Computed values

* W2MoSe4S2 (P3m1): r²SCANh r²SCANh bandgap E<sub>g</sub> 1.22 eV
* La<sub>2</sub>FeN<sub>3</sub> (No. 71): r²SCANh r²SCANh bandgap E<sub>g</sub> 0.95 eV, E<sub>g</sub>,dir − E<sub>g</sub> (r2SCANh) 0.22 eV